Calculated properties

Zr₂CaBaO₆ (space group Imm2) by r2SCAN, static, by perturbation theory -> static SHG d_max (parallel polarizations) 3.12 pm/V, powder average of the second-order non-linear coefficient d at zero frequency 1.44 pm/V